DFT results

## cubic ZrSi7 (space group Fm-3m, No. 225), cell parameters taken from ZrAl7
DFT (r2SCAN) results
remark: doubtful
density of states within about 0.2 eV of the Fermi level: 0.408 states/eV per atom

## tetragonal CaMgAu2Ga (space group I-4m2, No. 119)
PBEsol+D3 results
density of states within about 0.2 eV of the Fermi level: 0.468 states/eV per atom

## orthorhombic TaAl2 (space group Cmcm, No. 63)
hybrid DFT (HSE06) results
density of states within about 0.2 eV of the Fermi level: 0.244 states/eV per atom

## orthorhombic MnAu5 (space group Cmmm, No. 65)
WC results
density of states within about 0.2 eV of the Fermi level: 0.378 states/eV per atom
spin polarisation near the Fermi level: -25.70 %
largest spin moment on one atom: 4.160 μB

## tetragonal VRhZn (space group P4/nmm, No. 129)
LDA (VWN) results
remark: doubtful: the average over energy may be far from the value at the Fermi level itself, and can even change the other way
density of states within about 0.2 eV of the Fermi level: 0.684 states/eV per atom

## orthorhombic Ti2Ru2CN (space group Imm2, No. 44)
optB88-vdW results
density of states within about 0.2 eV of the Fermi level: 0.611 states/eV per atom

## tetragonal La2Y2Pt2O (space group I4/mmm, No. 139)
HISS results
remark: doubtful: the average over energy may be far from the value at the Fermi level itself, and can even change the other way
density of states within about 0.2 eV of the Fermi level: 0.558 states/eV per atom

## tetragonal BaCdCuAs2 (space group I-4m2, No. 119)
DFT (PBEsol) results
density of states within about 0.2 eV of the Fermi level: 0.394 states/eV per atom
shear modulus (Hill average): 23.39 GPa
Young's modulus (Hill average): 61.91 GPa
elastic constant C11: 105.9 GPa
elastic constant C12: 34.37 GPa
elastic constant C13: 46.34 GPa

## Sc3AlO (space group Pmmm), on the lattice of Sc3InO
DFT (r2SCAN) results
density of states within about 0.2 eV of the Fermi level: 0.536 states/eV per atom
Drude plasma energy (mean over directions): 3.290 eV
resistivity times mean free path, ρλ (mean over directions): 17.61 10⁻¹⁶ Ω m²

## TiZrSn2P2 (space group P4mm)
vdW-DF3-opt1 results
density of states within about 0.2 eV of the Fermi level: 0.511 states/eV per atom

## rhombohedral Nb2CuC (space group R-3m, No. 166)
LAK results
density of states within about 0.2 eV of the Fermi level: 0.578 states/eV per atom
mean Fermi velocity: 4.019 10⁵ m/s

## tetragonal YCuAl5 (space group P4/mmm, No. 123)
vdW-DF3-opt2 results
density of states within about 0.2 eV of the Fermi level: 0.349 states/eV per atom

## Mn2RhGe (space group P4/mmm)
DFT (r2SCAN) results
density of states within about 0.2 eV of the Fermi level: 0.454 states/eV per atom
mean Fermi velocity: 4.575 10⁵ m/s
spin polarisation near the Fermi level: -37.85 %
largest spin moment on one atom: 3.845 μB

## HfTi2MoN4 (space group P3m1)
DFT-LDA results
density of states within about 0.2 eV of the Fermi level: 0.556 states/eV per atom

## V2Se (space group P4/nmm)
rVV10 results
density of states within about 0.2 eV of the Fermi level: 0.891 states/eV per atom

## cubic TaMoCo4 (space group F-43m, No. 216)
PBEsol+SOC results
density of states within about 0.2 eV of the Fermi level: 1.726 states/eV per atom